Computed values

Fe3GaSn2 in P6/mmm by DFT-r2SCAN → D_calc 7.66 g/cc, signed distance to the hull of all other phases (positive above) 86 meV/atom, cohesive energy E_c 3.89 eV per atom, Fermi-level density of states 0.31 per eV per atom
RbGaSn3 in I4mm by r2SCAN+rVV10 → D_calc 5.78 g/cc, signed distance to the hull of all other phases (positive above) 70 meV/atom, cohesive energy E_c 3.02 eV per atom, Fermi-level density of states 0.32 per eV per atom
vacancy-ordered double perovskite Rb2PdBr6 by r2SCAN+rVV10 → D_calc 4.59 g/cc, signed distance to the hull of all other phases (positive above) -82 meV/atom, cohesive energy E_c 2.82 eV per atom
corundum-type Ti2O3 in R-3c by r2SCAN+rVV10 → D_calc 4.66 g/cc, signed distance to the hull of all other phases (positive above) 19 meV/atom, cohesive energy E_c 6.90 eV per atom, Fermi-level density of states 0.22 per eV per atom [lab value: density = 4.6 g/cm³ (hexagonal, theoretical density), cohesive energy = 6.7 eV per atom (heat of atomization of crystalline solid)]
Hf12Zr24C36N in P2/m, nonmagnetic calculation by DFT-r2SCAN → D_calc 8.49 g/cc, cohesive energy E_c 7.73 eV per atom, Fermi-level density of states 0.159 per eV per atom
Mg4Zn12TeS15 in R3m by DFT-r2SCAN → D_calc 3.72 g/cc, signed distance to the hull of all other phases (positive above) 34 meV/atom, cohesive energy E_c 3.30 eV per atom
Cd2Mn3O8 in C2/m by r2SCAN+U → D_calc 5.86 g/cc, signed distance to the hull of all other phases (positive above) -42 meV/atom
MnVTe3 in P21/m by r2SCAN+rVV10 → D_calc 6.42 g/cc, signed distance to the hull of all other phases (positive above) 39 meV/atom, cohesive energy E_c 3.70 eV per atom, Fermi-level density of states 0.37 per eV per atom
CaGeN in P4/nmm by DFT-r2SCAN → D_calc 4.42 g/cc, signed distance to the hull of all other phases (positive above) 33 meV/atom, cohesive energy E_c 4.36 eV per atom, Fermi-level density of states 0.17 per eV per atom
BiGa32Al15O72 in P3 by DFT-r2SCAN → D_calc 5.88 g/cc, signed distance to the hull of all other phases (positive above) 45 meV/atom, cohesive energy E_c 5.34 eV per atom
Nb6PdGa in Pm-3 by DFT-r2SCAN → D_calc 8.82 g/cc, signed distance to the hull of all other phases (positive above) 43 meV/atom, cohesive energy E_c 5.89 eV per atom, Fermi-level density of states 1.20 per eV per atom
CeB2C in R-3m by DFT-r2SCAN → D_calc 6.06 g/cc, signed distance to the hull of all other phases (positive above) -29 meV/atom, cohesive energy E_c 6.59 eV per atom, Fermi-level density of states 0.54 per eV per atom
CuAgBe4 in F-43m by DFT-r2SCAN → D_calc 5.84 g/cc, cohesive energy E_c 3.70 eV per atom, Fermi-level density of states 0.136 per eV per atom
La16MnO16Se3S8 in Fmm2 by DFT-r2SCAN → D_calc 5.58 g/cc, signed distance to the hull of all other phases (positive above) 84 meV/atom, cohesive energy E_c 6.36 eV per atom
LiCuIn2Se4 in I-4 by r2SCAN+rVV10 → D_calc 5.13 g/cc, signed distance to the hull of all other phases (positive above) 5 meV/atom, cohesive energy E_c 3.51 eV per atom
rhombohedral Bi by DFT-r2SCAN → D_calc 9.43 g/cc, cohesive energy E_c 2.28 eV per atom, Fermi-level density of states 0.088 per eV per atom [lab value: density = 9.8 g/cm³ (rhombohedral, 298 K), cohesive energy = 2.18 eV per atom (0 K)]
CdMn23F48 in P1 by r2SCAN+U → D_calc 4.06 g/cc
PbHg8Zn7O16 in C2/m, nonmagnetic calculation by r2SCANh → D_calc 9.31 g/cc
Zn2SiTe4 in I-42m by r2SCAN+rVV10 → D_calc 5.30 g/cc, signed distance to the hull of all other phases (positive above) 13 meV/atom, cohesive energy E_c 2.91 eV per atom
V15W in Pm-3m, nonmagnetic calculation by DFT-r2SCAN → D_calc 7.32 g/cc, cohesive energy E_c 4.89 eV per atom, Fermi-level density of states 1.594 per eV per atom
InSn2Sb in I-42d by r2SCAN+rVV10 → D_calc 5.59 g/cc, signed distance to the hull of all other phases (positive above) 114 meV/atom, cohesive energy E_c 3.08 eV per atom, Fermi-level density of states 0.01 per eV per atom
Ti3WC4 in R-3m by DFT-PBEsol → D_calc 7.83 g/cc, signed distance to the hull of all other phases (positive above) 56 meV/atom, Fermi-level density of states 0.26 per eV per atom
ZrGeTe in P4/nmm by r2SCAN+rVV10 → D_calc 7.07 g/cc, signed distance to the hull of all other phases (positive above) -59 meV/atom, cohesive energy E_c 5.10 eV per atom, Fermi-level density of states 0.18 per eV per atom [lab value: density = 7.51 g/cm³ (tetragonal, directly measured, not X-ray)]
MgBiSb in I4/mmm, no spin by r2SCAN+rVV10 → D_calc 6.50 g/cc, cohesive energy E_c 2.23 eV per atom, Fermi-level density of states 0.40 per eV per atom